DFT results

## orthorhombic HfZrSe₄ (space group Cmmm)
PET-OMat-S (machine-learned potential) results
E_form: -1.19 eV/atom

## hexagonal Pd₈SiGe₃ (space group P6̄m2)
DFT-PBE results
E_form: -0.42 eV/atom

## Zr3Sn3N8 (space group R3)
DFT-PBEsol results
remark: doubtful: it includes the strain energy of another functional's geometry
E_form: -0.59 eV/atom

## cubic Sm₄Ni₇Ge₆ (space group Im3̄m)
DFT-PBE results
E_form: -0.59 eV/atom

## tetragonal HfZrS₄ (space group I4₁/a)
DFT-PBE results
E_form: -1.33 eV/atom

## orthorhombic GeSiCSn (space group Pmm2)
LAK results
remark: doubtful: it includes the strain energy of another functional's geometry
E_form: 0.54 eV/atom

## TaCrCN (space group Pmm2)
SevenNet-0 (machine-learned potential) results
E_form: -0.30 eV/atom

## monoclinic Ni₄In₃Al₃ (space group P2/m)
DFT-PBEsol results
remark: doubtful: it includes the strain energy of another functional's geometry
E_form: -0.38 eV/atom

## orthorhombic HfSi (hafnium monosilicide) (space group Cmmm)
PET-OMAD-S (machine-learned potential) results
E_form: -0.53 eV/atom
measured: HfSi (Pnma): formation enthalpy -34 kcal/mol (298 K, listed as formation energy)

## orthorhombic CuCr₂Mn₂O₈ (space group Cmce)
PBE+U results
E_form: -1.73 eV/atom

## hexagonal Y₅AlN₆ (space group P6̄m2)
DFT-PBEsol results
E_form: -1.57 eV/atom

## monoclinic Si₄GeSn₃ (space group P2)
DFT (LDA) results
E_form: 0.13 eV/atom

## Ga3PBiSb (space group Imm2)
PET-OMat-S (machine-learned potential) results
E_form: -0.10 eV/atom

## Ge7Sn (space group Amm2)
DFT-PBEsol results
E_form: 0.03 eV/atom

## trigonal In₂Ga₃AlN₆ (space group P3m1)
DFT-PBEsol results
remark: doubtful: it includes the strain energy of another functional's geometry
E_form: -0.49 eV/atom

## CdMgSeTe (space group P4/mmm)
PET-OMAD-S (machine-learned potential) results
E_form: -0.66 eV/atom